Simulation summary

HSE run on rutile (TiO₂), tungsten dopant on a titanium site, charge 0, spin 1, about Cs symmetry, nucleus: Ti with 6 O at 1.99 to 2.06 Å, with the most spin (remark: hardly checked against measurements for such a metal; much of the isotropic part may be the PAW potential's error; the orbital term is left out, and may be large) finished: isotropic ⁴⁷Ti hyperfine coupling a = 16.0 MHz
HSE run on tetragonal SrTiO3 (I4/mcm), Mo on Ti's site, charge +1, spin 1/2, about C1 symmetry, nucleus: Ti with 6 O at 1.89 to 2.02 Å, 3.92 Å from the atom with the most spin (remark: hardly checked against measurements for such a metal; some of the distortion may be the host's own) finished: isotropic ⁴⁷Ti hyperfine coupling a = 1.65 MHz, axial ⁴⁷Ti hyperfine coupling b (A∥ = a + 2b) = 0.38 MHz